1. tetragonal CoAl in P4/mmm: DFT (LDA) DOS within ~0.4 eV of E_F 0.411 states/eV per atom, arithmetic mean of the Voigt and Reuss shear moduli 123.5 GPa, E_Hill 309.2 GPa, ν_H 0.252, v_L (polycrystal) 7.562 km/s, transverse acoustic velocity v_T in polycrystalline form 4.356 km/s; vs expt.: CoAl (B2, Pm-3m): Young's modulus 294 GPa
2. rhombohedral Rh3MoZr2 in R-3m, (0001) biaxial strain ε = -1.5% (a {111} plane of the underlying cubic structure): RPBE DOS within ~0.4 eV of E_F 0.918 states/eV per atom